First-principles data

Calculations on Cr4OF11 (P-1) with r2SCAN+U yield a formation energy of -2.89 eV/atom.